{"formula": "BaIrRhB2", "sg": "I-4m2, #119", "case": "neutral Ir self-interstitial, supercell size: 25 atoms, reference: pure elements", "xc": "HSE06", "remark": "doubtful: it includes the strain energy of another functional's geometry", "formation energy [eV]": -0.01}
{"formula": "Na2HgSnSe4", "sg": "I-4, #82", "case": "Ga-for-Hg substitution, on 1 of 4 sublattice sites", "xc": "r2SCAN", "substitution energy [eV]": -0.31}
{"formula": "Ba2CuF6", "sg": "Cmce, #64", "xc": "r2SCAN", "largest spin moment on one atom [μB]": 0.768}
{"formula": "GaAl5P6", "sg": "P-4m2, #115", "case": "B-for-Al substitution (site 3 of 3), on 1 of 20 sublattice sites", "xc": "HSE06", "remark": "doubtful: it includes the strain energy of another functional's geometry", "substitution energy [eV]": 1.93}
{"formula": "PtSi", "sg": "I4/mcm, #140", "case": "(101) slab, film thickness 8.0 Å", "xc": "MS-PBEl", "remark": "doubtful: it includes the strain energy of another functional's geometry", "surface energy [J/m2]": 1.51}
{"formula": "YFe4Sn6", "case": "(001) film, about 9 Å thick, orientation given in the ordered crystal's axes, with lead in place of the outermost tin", "xc": "LDA", "density of states within about 0.2 eV of the Fermi level [states/eV per atom]": 0.868, "spin polarisation near the Fermi level [%]": -34.06, "largest spin moment on one atom [μB]": 1.754}
{"formula": "KRb2TiCl6", "sg": "R-3, #148", "xc": "HISS", "magnetic moment [μB/atom]": 0.10}
{"formula": "Y2AuCu4Ga3", "sg": "P-4m2", "case": "neutral Ga vacancy (5-fold site), 30-atom cell", "xc": "r2SCAN", "mean outward shift of the defect site's first shell of neighbours [Å]": -0.564, "largest shift of a host atom [Å]": 1.729}
{"formula": "Nb3Pd", "case": "(010) film, ≈9-Å-thick layer, film plane {110} in the underlying cubic frame, outermost Nb exchanged for Zr", "xc": "HSE06", "work function [eV]": 4.14}
{"formula": "Fe2Co", "sg": "I4/mmm, #139", "case": "(110) slab, film thickness 9.9 Å", "xc": "r2SCAN", "density of states within about 0.2 eV of the Fermi level [states/eV per atom]": 0.524, "spin polarisation near the Fermi level [%]": -53.85, "largest spin moment on one atom [μB]": 3.078}
{"formula": "TiNbCSn", "sg": "P-3m1, #164", "case": "neutral missing C atom (next to 6 Nb), supercell size: 32 atoms, reference: pure elements", "xc": "r2SCAN+SOC", "formation energy [eV]": 2.14}
{"formula": "CdHgZnS3", "sg": "P2_1, #4", "xc": "PBEsol", "formation energy [eV/atom]": -0.55}
{"formula": "Sb2SSeI2", "sg": "Pm, #6", "case": "sheet, 1 ML", "xc": "HSE06+BSE", "binding energy of the lowest direct exciton [eV]": 0.682, "energy of the lowest bright exciton [eV]": 1.683}
{"formula": "GaAl2P2Sb", "sg": "Cm, #8", "xc": "optB86b-vdW", "remark": "doubtful: it includes the strain energy of another functional's geometry", "formation energy [eV/atom]": -0.38}
{"formula": "AsP5", "sg": "Cm", "case": "sheet, 1 layer", "xc": "rev-vdW-DF2", "hole mass (harmonic mean over directions) [m_e]": 0.226}
{"formula": "LaZr2Ga2", "sg": "I4/mmm, #139", "case": "neutral La self-interstitial, 25 atoms per supercell", "xc": "N12", "density of states within about 0.4 eV of the Fermi level [states/eV per atom]": 0.990}
{"formula": "Mg2Rh2Si", "sg": "P4/mbm", "xc": "HSE06", "remark": "doubtful: it includes the strain energy of another functional's geometry", "formation energy [eV/atom]": -0.82}
{"formula": "ZnCdAs8", "sg": "P-1", "xc": "r2SCAN", "remark": "doubtful: the cell and its end members may not have kept one structure", "energy of mixing from CdAs4 and ZnAs4 in the P21/c structure [meV/atom]": 2.127}
{"formula": "Sr2Pt3Zn4In", "sg": "C222, #21", "case": "Cd-for-Zn substitution (site 1 of 3), on 1 of 12 sublattice sites", "xc": "r2SCAN", "density of states within about 0.4 eV of the Fermi level [states/eV per atom]": 0.379}
{"formula": "Ti2TaNbC4", "sg": "R-3m, #166", "case": "neutral Ti antisite on the Ta site, 32 atoms per supercell", "xc": "r2SCAN", "mean outward shift of the defect site's first shell of neighbours [Å]": -0.013, "largest shift of a host atom [Å]": 0.014}
{"formula": "Zr2Ni3Sn2", "sg": "R3m, #160", "case": "neutral missing Sn atom (7-fold site), 28 atoms per supercell", "xc": "mTASK", "density of states within about 0.4 eV of the Fermi level [states/eV per atom]": 0.414}
{"formula": "SrCuScN", "sg": "P4/nmm, #129", "xc": "HSE06", "density of states within about 0.4 eV of the Fermi level [states/eV per atom]": 0.254}
{"formula": "MgPbSnSe3", "sg": "P3m1, #156", "xc": "PET-OMAD-S (machine-learned potential)", "remark": "without LO-TO splitting", "highest zone-center phonon [cm-1]": 227}
{"formula": "Ti3Ir2NiIn2Al", "sg": "Amm2", "case": "(010) surface, 6.3 Å film", "xc": "HSE06", "work function [eV]": 4.50}